Simulation summary

crystal	symmetry	theory	result	lab value
tetragonal CaO₃Te	No. 76	DFT-r2SCAN	formation energy -2.04 eV per atom	CaO3Te (phase not stated): formation enthalpy -1123 kJ/mol
ScCo2C2	P-3m1	DFT-r2SCAN	volume 10.0 Å³ per atom	-
rhombohedral AlMg₂NbO₆	No. 146	DFT-PBE	net magnetic moment 0.00 μB per atom	-
I2O5	C2/c	r2SCAN+D4	net magnetic moment 0.00 μB per atom	-
Cs2NbSCl5	I4mm	r2SCANh	calculated band gap 2.97 eV	-
orthorhombic Mn₃Se₄Tl₂	No. 21	r2SCAN+rVV10	net magnetic moment 0.56 μB per atom	-
orthorhombic ErF₅Zn	No. 71	DFT-PBEsol	formation energy -3.35 eV per atom	-
cubic AlF₆Na₃	No. 225	DFT-r2SCAN	density 2.86 g/cm³; energy above competing phases 68 meV/atom; cohesive energy 4.54 eV/atom	density 2.77 g/cm³ (cubic, high-temperature phase, stable above 565 C)
tetragonal Cs₃P₇	No. 76	DFT-r2SCAN	share of the positive part of the expansion at 300 K that modes with a negative Grüneisen parameter cancel, by r2SCAN 0.0 %	-
orthorhombic Al₄CO₄	No. 36	DFT-r2SCAN	shear modulus 66 GPa; Young's modulus 172 GPa	-
NaBiO2	Pm	HSE06+D3	calculated band gap 0.64 eV	-
Li3Mg2Ga	P63/mmc	DFT-PBE	calculated band gap 0.00 eV	-
tetragonal H₁₅Na₃Ta₆W₈	No. 139	DFT-r2SCAN	volume 11.0 Å³ per atom	-
tetragonal Ga₄Sr	No. 139	DFT-PBE	net magnetic moment 0.00 μB per atom	-
ScRuAl	Cmcm	DFT-r2SCAN	net magnetic moment 0.00 μB per atom	-
V5O6	C2/m	DFT-r2SCAN	calculated least direct gap 0.31 eV	-
monoclinic BiO₃Pm	No. 8	DFT-r2SCAN	density 7.89 g/cm³; energy above competing phases 10 meV/atom	-
orthorhombic GdLaO₆Sc₂	No. 26	DFT-PBE	formation energy -3.50 eV per atom	-
orthorhombic B₂NiTi₃	No. 47	DFT-PBE	net magnetic moment 0.00 μB per atom	-
monoclinic La₃SbSe₃	No. 9	DFT-HSE06	calculated least direct gap 1.31 eV	-
tetragonal Ag₂BaGeS₄	No. 121	DFT-r2SCAN	formation energy -0.93 eV per atom	-
monoclinic Co₅Na₄O₉	No. 12	r2SCAN+U	volume 9.6 Å³ per atom	-
orthorhombic BiCaF₇	No. 18	DFT-r2SCAN	net magnetic moment 0.00 μB per atom	-
LuN	Fm-3m	DFT-PBE	formation energy -1.76 eV per atom	formation enthalpy -339 kJ/mol (rock salt)